Formula, Space group, Case, Theory, Remark, Result
AlAs4In6Sb3, #8, "Sn-for-In substitution (Sn_{In}) (site 3 of 6), on 1 of 18 sublattice sites", vdW-DF2, -, calculated ε(lowest unoccupied) − ε(highest occupied) 0.000 eV
α-TeO2, P41212, "Ir substituting for Te, 1 in 8", LDA, doubtful, calculated ε(lowest unoccupied) − ε(highest occupied) 0.000 eV
Al3In4P5Sb2, #8, "S-for-Sb substitution (S_{Sb}) (next to 3 Al and 1 In), on 1 of 4 sublattice sites", PBEsol, doubtful: it relaxed to a cell whose proportions differ from the given one's by over 8%, calculated ε(lowest unoccupied) − ε(highest occupied) 0.000 eV
In2S3, #167, "Re-for-In substitution (Re_{In}), on 1 of 12 sublattice sites", HSE06, -, calculated ε(lowest unoccupied) − ε(highest occupied) 0.213 eV
SrYAgSTe2, Cmcm, "neutral Y vacancy, 36-atom cell", PBEsol, -, calculated ε(lowest unoccupied) − ε(highest occupied) 0.000 eV
Cl3MnNa, #148, "neutral Mn-site vacancy (V_{Mn}), 30-atom simulation cell", DSH, -, calculated ε(lowest unoccupied) − ε(highest occupied) 3.110 eV; total magnetization of the cell 23 μ_B; maximum site-projected spin moment 4.719 μ_B
Mn4O8Sn, #12, "neutral Mn-site vacancy (V_{Mn}) (4-fold site), 26-atom simulation cell", PBEsol, not the ground state, calculated ε(lowest unoccupied) − ε(highest occupied) 0.060 eV
AlAs2In3Sb2, #25, "Sn-for-As substitution (Sn_{As}) (next to 4 In), on 1 of 8 sublattice sites", PBEsol, -, calculated ε(lowest unoccupied) − ε(highest occupied) 0.000 eV
Li2Cu2TeO6, C2/m, "neutral Cu vacancy, 33-atom cell", HSE06, "doubtful: the step to a band edge, which was taken from another method's bands, may not hold here", calculated ε(lowest unoccupied) − ε(highest occupied) 0.000 eV
Ag3As2Ca3Sb, #157, "neutral Ca-site vacancy (V_{Ca}), 27-atom simulation cell", r2SCAN, -, calculated ε(lowest unoccupied) − ε(highest occupied) 0.000 eV
NaPS3, #11, "As-for-S substitution (As_{S}) (site 3 of 5), on 1 of 24 sublattice sites", LDA, -, calculated ε(lowest unoccupied) − ε(highest occupied) 0.459 eV
BiGaHRb, #156, "neutral Bi-site vacancy (V_{Bi}), 36-atom simulation cell", PBEsol, -, calculated ε(lowest unoccupied) − ε(highest occupied) 0.000 eV
β-O3S, -, "Pt-for-S substitution (Pt_{S}), with 12.5% platinum", PBEsol, -, calculated ε(lowest unoccupied) − ε(highest occupied) 0.638 eV
As2In3P, #186, "neutral As-site vacancy (V_{As}) (site 1 of 2), 36-atom simulation cell", rMS-RPBEl, -, calculated ε(lowest unoccupied) − ε(highest occupied) 0.000 eV
HfSe, I41md, "Ti substituting for Hf, 1 in 18", PBEsol, -, calculated ε(lowest unoccupied) − ε(highest occupied) 0.000 eV
Ga3In4Sb7, #8, "Zn-for-In substitution (Zn_{In}) (site 1 of 4), on 1 of 12 sublattice sites", HSE06, -, calculated ε(lowest unoccupied) − ε(highest occupied) 0.000 eV
Bi2O9Si3, #176, "Ru-for-Bi substitution (Ru_{Bi}), on 1 of 4 sublattice sites", HSE06, -, calculated ε(lowest unoccupied) − ε(highest occupied) 2.401 eV; total magnetization of the cell 1 μ_B; maximum site-projected spin moment 0.863 μ_B
scheelite-type O4VY, #88, "Au-for-vanadium substitution (Au_{V}), on 1 of 4 sublattice sites", DD-r²SCANH, -, calculated ε(lowest unoccupied) − ε(highest occupied) 1.875 eV; total magnetization of the cell 2 μ_B; maximum site-projected spin moment 0.442 μ_B
famatinite-type In3GaAs4, I-42m, "neutral Ga vacancy, 32-atom cell", r²SCAN-L, -, calculated ε(lowest unoccupied) − ε(highest occupied) 0.000 eV
AlGa2NP2, #8, "neutral Al antisite on the P site (Al_{P}) (site 2 of 4), 36-atom simulation cell", r2SCAN, -, calculated ε(lowest unoccupied) − ε(highest occupied) 0.000 eV
Ga2AlPAs2, Imm2, "Pb substituting for Ga (next to 2 As and 2 P), under -1% of biaxial strain in the (010) plane ({100} on the underlying tetragonal axes), 25% Pb", vdW-DF-cx, -, calculated ε(lowest unoccupied) − ε(highest occupied) 0.000 eV
clinopyroxene GeMgO3, #15, "Au-for-Mg substitution (Au_{Mg}) (site 2 of 2), with 12.5% gold", OFR2, -, calculated ε(lowest unoccupied) − ε(highest occupied) 0.454 eV
As6GaIn6P, #160, "neutral O in an interstitial position (O_{i}), 42-atom simulation cell", r2SCAN, -, calculated ε(lowest unoccupied) − ε(highest occupied) 0.028 eV
Na3NbS2Se2, #42, "neutral Nb antisite on the Na site (Nb_{Na}) (14-fold site), 32-atom simulation cell", PBE0-1/3, -, calculated ε(lowest unoccupied) − ε(highest occupied) 2.092 eV; total magnetization of the cell 2 μ_B; maximum site-projected spin moment 1.249 μ_B
pyrochlore KNbO3, -, "Hf-for-Nb substitution (Hf_{Nb}), on 1 of 8 sublattice sites", SCAN0, -, calculated ε(lowest unoccupied) − ε(highest occupied) 0.000 eV; total magnetization of the cell 1 μ_B; maximum site-projected spin moment 0.094 μ_B
NbVO5, Pmn21, "Mo substituting for Nb, 25% Mo", rMS-RPBEl, -, calculated ε(lowest unoccupied) − ε(highest occupied) 0.664 eV
GaInSe2, #187, "Br-for-Se substitution (Br_{Se}) (site 2 of 4), on 1 of 24 sublattice sites", r²SCAN+D3(BJ), -, calculated ε(lowest unoccupied) − ε(highest occupied) 0.000 eV
AsGa3N2, #186, -, N12, -, calculated ε(lowest unoccupied) − ε(highest occupied) 0.000 eV
CaO6PbTi2, #38, "neutral Ti-site vacancy (V_{Ti}), 30-atom simulation cell", r2SCAN, -, calculated ε(lowest unoccupied) − ε(highest occupied) 0.844 eV
CGeSi10, #156, "As-for-Si substitution (As_{Si}) (site 2 of 10), on 1 of 40 sublattice sites", GFN1-xTB (tight binding), -, calculated ε(lowest unoccupied) − ε(highest occupied) 0.000 eV
As2Ga4NSb, #82, "O-for-N substitution (O_{N}), on 1 of 4 sublattice sites", HSE06, -, calculated ε(lowest unoccupied) − ε(highest occupied) 0.000 eV
CdMg3Te4, #115, "Sb-for-Te substitution (Sb_{Te}) (next to 2 Cd and 2 Mg), on 1 of 16 sublattice sites", r2SCAN, -, calculated ε(lowest unoccupied) − ε(highest occupied) 0.000 eV